Calculated properties

We ran HSE06 on O-site Cl in amorphous Ga-Zn mixed oxide ([Ga]:[Zn] = 1:2) (EF at the conduction band edge, referenced to half the total energies of Cl2 and O2) (remark: a learned potential made the glass; not checked against measurements) and found that its standard deviation of the site-dependent formation energy for the charge state q = +1 is 0.34 eV.